TiW<sub>4</sub> (C2/m), -1.5% uniaxial strain parallel to [010] by PET-OMat-S (machine-learned potential) -> volume 16.0 Å³ per atom
Pb3ZrHf2O9 (P4/mmm) by LDA -> lattice constant a 4.089 Å, lattice constant c 12.27 Å, density 9.821 g/cm³, mean distance to the nearest neighbour 2.210 Å, shortest distance from Zr to its first shell of neighbours 2.045 Å, longest distance from Zr to its first shell of neighbours 2.065 Å
Sm<sub>9</sub>Co<sub>5</sub>Si<sub>8</sub> (Immm) by GGA-PBE -> lattice constant a 4.157 Å, lattice constant b 9.162 Å, lattice constant c 22.89 Å
strontium nitride chloride (R-3m), under biaxial strain of -3% in the (0001) plane by PET-MAD-S 1.6 (machine-learned potential) -> lowest optical phonon at the zone centre (negative if imaginary) 111.8 cm⁻¹
Ba<sub>2</sub>ZrTiO<sub>6</sub> (Fm-3m) by GGA-PBEsol -> computed smallest direct gap 2.437 eV
Li<sub>4</sub>SrSe<sub>2</sub>I<sub>2</sub> (P4/mmm) by PBE+D3 -> formation energy -1.46 eV per atom
LuNiFeO<sub>4</sub> (R3m), under biaxial strain of +3.6% in the (0001) plane by GGA-PBE (remark: doubtful) -> net magnetic moment 0.75 μB per atom
Fe4Co3Pd (P4/mmm), P4/mmm order with 33% unlike pairs by GGA-PBE -> density of states within about 0.4 eV of the Fermi level 0.909 states/eV per atom, spin polarisation near the Fermi level -61.46 %, largest spin moment on one atom 2.745 μB
4H-germanium (P6<sub>3</sub>/mmc) by optB88-vdW (remark: without LO-TO splitting) -> highest zone-center phonon frequency 263 cm⁻¹ [measured: Ge (diamond, Fd-3m): highest zone-centre phonon = 300.7 cm⁻¹ (single crystal, 298 K, Raman scattering)]
YGaAl2N4 (P3m1), -2% uniaxial strain along [0001] by GGA-PBE -> volume 12.6 Å³ per atom
Si<sub>2</sub>TiO<sub>6</sub> (P-3m1) by SevenNet-0 (machine-learned potential) -> volume 8.5 Å³ per atom
Ta<sub>2</sub>ReMoP<sub>4</sub> (P3m1) by rSCAN -> density of states within about 0.2 eV of the Fermi level 0.400 states/eV per atom